monoclinic Cd5S2Se2Te (space group C2/m) | r²SCAN | electronic density of states near the Fermi level (within about 0.2 eV): 0.076 states/eV per atom
Nb2SB (space group P63/mmc) | PBEsol | electronic density of states near the Fermi level (within about 0.2 eV): 0.342 states/eV per atom
BaRu2Ga5 (space group Immm) | N12 | electronic density of states near the Fermi level (within about 0.2 eV): 0.578 states/eV per atom
orthorhombic Sr4AuZn3 (space group Pmm2), (001)-plane biaxial strain: -1% | AM05 | electronic density of states near the Fermi level (within about 0.2 eV): 0.765 states/eV per atom